First-principles data

* Al2WO6 in P-31m: DFT-r2SCAN static permittivity 24.3
* zeta-V2O5: r²SCAN+rVV10 static permittivity 21.3; vs experiment: V2O5 (Pmmn): static permittivity 13.8